DFT results

low-cristobalite SiO$_2$ (101) facet terminated by single silanols at 4.9/nm², O atom (in Cl3H2HfO3Zr; bonded to H and Hf; accepting an H bond from O) of the adsorbed product of the step Hf-O-H* + ZrCl4 → Hf-O-ZrCl3* + HCl (earlier: HfCl4 binds at O-H and loses Cl as HCl, then H2O replaces the grafted group's Cl with OH, releasing HCl (three times)), surface coverage 0.61 nm⁻² by HSE06 ΔSCF on r²SCAN+rVV10 geometries (remark: its lab check passed, but had no case like this; the product may have lower forms) -> O 1s XPS peak position on a binding-energy scale zeroed at the adsorbate-free surface's vacuum level and calibrated with one measured line 538.18 eV, O 1s core-level shift with respect to the substrate line 0.23 eV